Simulation summary

* gamma-GaSe [R3m], -1% biaxial strain in the (0001) plane: PBE+D3(BJ) strain energy 1.956 meV/atom, average of the two in-plane principal stresses (tension taken as positive) -1.155 GPa